VGeS4 (No. 109)
functional: MACE-MPA-0 (machine-learned potential)
remark: doubtful: the cell and its end members may not have kept one structure
enthalpy of mixing ΔH_mix from the P42/mnm end members VS2 and GeS2: -6.159 meV atom⁻¹